{"formula": "HfAs", "sg": "Cmcm", "case": "(0 1 0) surface, 9.7 Å thick film", "xc": "HSE12s", "theoretical electronic band gap [eV]": 0.00}
{"formula": "CaY2As2", "sg": "P4/mbm", "xc": "v2-sregTM", "near-Fermi-level density of states (DOS, window half-width ≈ 0.2 eV) [states/eV per atom]": 0.276}
{"formula": "InSnBi", "sg": "F-43m", "xc": "HSEsol", "theoretical electronic band gap [eV]": 0.00}
{"formula": "CdCo2F6", "sg": "P-31m", "case": "Al substituting for Co, 1 in 6", "xc": "r2SCAN", "a-axis lattice constant [Å]": 5.226, "lattice constant c [Å]": 4.797, "average bond length at the dopant site (6 nearest neighbors) [Å]": 1.817, "relative change in mean atomic volume [%]": -0.854}
{"formula": "Ge5S2SeTe2", "sg": "P1", "xc": "HSE06", "theoretical energy gap between occupied and unoccupied states [eV]": 0.060}
{"formula": "Ga3Al4PAs6", "sg": "Cm", "case": "Ge_{Ga} center (next to 2 As and 2 P), 1 out of 6", "xc": "HSE06", "remark": "doubtful: it includes the strain energy of another functional's geometry", "ΔE_sub [eV]": 1.84}
{"formula": "Li4Rh2AlGa", "sg": "P-4m2", "xc": "SCAN+rVV10", "V/N [Å3/atom]": 12.9}
{"formula": "GaAl3InBP6", "sg": "Cm", "xc": "PET-MAD-S 1.6+D3(BJ) (machine-learned potential)", "bulk elastic modulus [GPa]": 88}